Computed values

We ran GGA-PBEsol on NiPt2RuGe4 (space group Pm) and found that its electronic density of states near the Fermi level (within about 0.2 eV) is 0.380 states/eV per atom.

We ran GGA-PBE on Mo2ZnMgO8 (space group P2) and found that its mean atomic volume is 11.3 Å³/atom.

When eta-Sn4Au (space group Ccce) (under biaxial strain of -2.4% in the (100) plane) is calculated with GGA-PBE, the longest center-to-vertex distance in the Sn coordination polyhedron is 3.070 angstrom and the (100) out-of-plane strain is 2.433 %.

When Al3Ga2InN6 (space group P3m1) is calculated with PET-MAD-S 1.6+D3(BJ) (machine-learned potential), the mean atomic volume is 11.5 Å³/atom.

When B1 magnesium oxide ((111)-plane biaxial strain: +4.5%, cell clamped out of plane) is calculated with GGA-PBE, the calculated E_g^dir is 3.477 eV. In the lab, unstrained MgO (rock salt, Fm-3m) shows a band gap of 7.7 eV.

When InMn2LiTe4 (space group I-42m) is calculated with GGA-PBE, the unit-cell parameter a is 6.364 angstrom, the unit-cell edge length c is 12.68 angstrom, the ρ is 4.797 g cm⁻³ and the ⟨d_NN⟩ is 2.731 angstrom.

We ran GGA-PBE on hafnium titanate (space group P-4m2) and found that its unit-cell parameter a is 3.507 angstrom, its unit-cell edge length c is 5.245 angstrom, its ρ is 7.475 g cm⁻³ and its ⟨d_NN⟩ is 1.988 angstrom. In experiments on HfTiO4 (Pbcn), the density is 7.21 g/cm³.

When a two-dimensional (2D) nanosheet of gold(I) bromide (+1% equibiaxial in-plane strain) is calculated with PBE0@PBE, the calculated E_g^dir is 3.869 eV.

When HfFe2BaO6 (space group R32) is calculated with MACE-MPA-0 (machine-learned potential), the softest optical mode frequency at q = 0 (negative if unstable) is -231.9 1/cm.

When ZnCdS2 (space group P3m1) ((0001)-plane biaxial strain: +4.5%, cell clamped out of plane) is calculated with GGA-PBE, the softest optical mode frequency at q = 0 (negative if unstable) is 42.00 1/cm.

When LuAu2In (space group Fm-3m) (+1.5% biaxial strain in the (001) plane) is calculated with GGA-PBE, the electronic density of states near the Fermi level (within about 0.2 eV) is 0.411 states/eV per atom, the average Fermi velocity is 8.826 10⁵ m/s, the E_strained − E_unstrained is 1.555 meV atom⁻¹ and the mean biaxial stress (tension positive) is 0.907 GPa.

We ran GGA-PBE on a two-dimensional (2D) nanosheet of Bi3Sb3Se2STe6 (uniaxial strain ε_yy = +4.5%, y in-plane and ⊥ shortest lattice vector) (remark: doubtful) and found that its electron affinity (EA) is 5.13 eV.